We ran HSE06 on LaMoN3 (Cm) and found that its calculated smallest direct band-gap energy E<sub>g</sub>,dir is 1.83 eV. When MnFe<sub>3</sub>Ge<sub>4</sub> (#8) is calculated with r2SCAN, the mean atomic volume is 14.3 Å^3/atom. When vanadia (#189) is calculated with r²SCAN+rVV10, the net spin moment is 0.00 μB per atom. We ran r²SCAN+U on TlFeO(CO3) (Pca21) and found that its largest local moment is 3.76 μ_B, its net magnetization is 0.00 T and its energy of the lowest non-ferromagnetic order relative to the ferromagnetic state is -227 meV per magnetic atom. We ran r²SCAN+rVV10 on CrHfNSe<sub>2</sub> (#143) and found that its mean atomic volume is 17.4 Å^3/atom. When RuNb<sub>2</sub>O<sub>5</sub> (#11) is calculated with r2SCAN, the mean atomic volume is 14.0 Å^3/atom. When CrRh3O6 (R-3m) is calculated with r²SCAN+U, the density is 7.24 g/cm3 and the decomposition energy (negative if stable) is 214 meV per atom. When LaIrO<sub>3</sub> (#62) is calculated with G0W0@r²SCAN, the calculated difference between the direct and fundamental G0W0 band gaps without excitonic effects is 0.00 eV. We ran r²SCAN+rVV10 on rock-salt lithium bromide and found that its zinc-blende relative energy ΔE<sub>ZB</sub> is 16 meV per atom. When VOSe (#62) is calculated with r²SCAN+rVV10, the calculated energy gap is 0.00 eV. We ran r²SCAN+DMFT at 600 K on copper metaborate (#122) (double counting: following, bands: r2scan, kelvin: 600) and found that its proportion of states on the magnetic ions at the poorer edge of the DMFT band gap, defined as 0 if the gap is absent or set by a broad band is 44 %. When YFeBe (#62) (NM calculation) is calculated with r2SCAN, the ΔH<sub>f</sub> is 0.31 eV atom⁻¹. When Bi2CoO5 (P-1) is calculated with r²SCAN+U+rVV10, the net spin moment is 0.00 μB per atom. We ran r2SCAN on an ordered Hg<sub>0.25</sub>Zn<sub>0.75</sub>S(230) slab (#31) and found that its surface energy is 0.40 J m⁻². When monoclinic Au2ScRuO6 (P2/m, monoclinic) is calculated with r2SCAN, the mean atomic volume is 12.4 Å^3/atom. We ran r²SCAN+U on V<sub>2</sub>MoO<sub>6</sub> (#8) and found that its mean atomic volume is 13.7 Å^3/atom. When ordered Sn<sub>0.25</sub>Ge<sub>0.75</sub>O<sub>2</sub> (#71) is calculated with r2SCAN, the K<sub>0</sub> is 234 GPa. When Sr<sub>3</sub>Ti<sub>2</sub>VN<sub>6</sub> (#59) is calculated with PBEsol, the largest local moment is 0.28 μ_B, the net magnetization is 0.00 T, the unsigned degree of spin polarisation at E<sub>F</sub> is 0.00 % and the energy of the lowest non-ferromagnetic order relative to the ferromagnetic state is -6 meV per magnetic atom. We ran HSE06 on TcBO<sub>4</sub> (#141) and found that its calculated smallest direct band-gap energy E<sub>g</sub>,dir is 1.35 eV. When ZnGeC (P-3) is calculated with r2SCAN, the ΔH<sub>f</sub> is 0.07 eV atom⁻¹. We ran PBEsol on Fe<sub>7</sub>Al<sub>8</sub> (#20) and found that its density is 5.25 g/cm3, its decomposition energy (negative if stable) is 85 meV per atom and its DOS at E<sub>F</sub> is 0.79 per eV per atom. When Ge<sub>2</sub>S<sub>3</sub>F<sub>2</sub> (#165) is calculated with r²SCAN+rVV10, the ΔH<sub>f</sub> is -1.09 eV atom⁻¹. When TiVOsAl (#216) is calculated with r2SCAN, the net spin moment is 0.60 μB per atom. We ran r2SCAN on CaTaCu<sub>2</sub>As<sub>3</sub> (#17) and found that its mean atomic volume is 20.3 Å^3/atom.